{"formula": "CeRu2B2", "sg": "Fddd", "xc": "DFT (r2SCAN)", "interband ε2 (3 eV)": 16, "interband ε2 (5 eV)": 9.1}